DFT results

| compound | symmetry | case | functional | result |
|---|---|---|---|---|
| CoNiSi2 | #4 | ε_[001] = +2%, uniaxial | DFT-PBE | volume 11.2 Å³ per atom |
| SiGe2N4 | #11 | - | DFT-PBE | hole mass (harmonic mean over directions) 1.404 m_e |